Computed values

| formula | case | theory | remark | number of back bonds broken in the simulation cell |
|---|---|---|---|---|
| (10-10) face of beta-Si3N4, initially unpassivated, after 3.0 N per square nanometer are each substituted with 3 Br | 1.32 nm² cell | r2SCAN+rVV10 | a rebuilt layer, which a real surface needn't reach; this coverage is unstable against its neighbours, or a lower structure was missed | 17 |
| initially bare Au(111), after adsorbing 4.6 O per nm² | 0.87 nm² cell | r2SCAN+rVV10 | a rebuilt layer, which a real surface needn't reach | 3 |